When Ca on Ga's site next to Cd on Ga's site in wurtzite GaN in P63mc (charge +1, spin 3/2, about C1 symmetry, nucleus: Ga with 4 N at 1.92 to 1.96 Å, 1.96 Å from the atom with the most spin, the higher in isotropic coupling's size of 2 such) is calculated with PBEsol on HSE06 geometries (remark: a state with opposed spins is lower; the ground state is unsure; the isotropic part lacks core polarization), the A_iso(⁶⁹Ga) is -19.7 MHz and the axial hyperfine coupling constant b of ⁶⁹Ga (with A∥ = a + 2b) is 0.74 MHz.